Computed values

Mo2CrNiN [P4/mmm] | MACE-MPA-0 (machine-learned potential) | shear modulus (Hill average) 77.69 GPa | Young's modulus (Hill average) 211.7 GPa | elastic constant C11 502.7 GPa | elastic constant C12 158.2 GPa | elastic constant C13 155.0 GPa | elastic constant C33 382.5 GPa
HgSnSeTe [P6_3mc, #186], at 4.5 GPa | LAK (remark: doubtful: so small a gap may close between the k-points) | median energy of the optical transitions 3.260 eV
C2H3P [Cmc2_1, #36], at 4.5 GPa | HSE06+D3 | lowest optical phonon at the zone centre (negative if imaginary) 103.6 cm⁻¹
LaCo12 [I4/mmm] | HSE06 hybrid DFT (remark: doubtful: it includes the strain energy of another functional's geometry) | formation energy -0.10 eV per atom
cerium oxytelluride [I4/mmm, #139] | HISS | largest spin moment on one atom 0.918 μB
In3GaAs2Sb2 [Pm] | MACE-MPA-0 (machine-learned potential) | lowest optical phonon at the zone centre (negative if imaginary) 35.16 cm⁻¹
PtNiAl2 [P4/mmm, #123] | r2SCAN meta-GGA | density of states within about 0.2 eV of the Fermi level 0.365 states/eV per atom | mean Fermi velocity 7.873 10⁵ m/s | shear modulus (Hill average) 49.34 GPa | Young's modulus (Hill average) 136.2 GPa | energy relative to the Fm-3m structure 26.06 meV/atom | Poisson's ratio (Hill average) 0.380
Ga2S2Se [R-3m] | rev-vdW-DF2 | density of states within about 0.2 eV of the Fermi level 0.200 states/eV per atom
Hf2Zr2Pt3Au [Fmm2, #42] | r2SCAN meta-GGA | density of states within about 0.4 eV of the Fermi level 0.805 states/eV per atom
Pb3Sn2Se2Te3 [C2/m] | PET-OMat-S (machine-learned potential) | formation energy -0.42 eV per atom
ordered W2.5Mo0.5Ni [P-4m2, #115] | HSEsol | density of states within about 0.2 eV of the Fermi level 0.740 states/eV per atom
VSnPtSe6 [P3m1] | r2SCAN+rVV10 (remark: doubtful: it includes the strain energy of another functional's geometry) | formation energy -0.54 eV per atom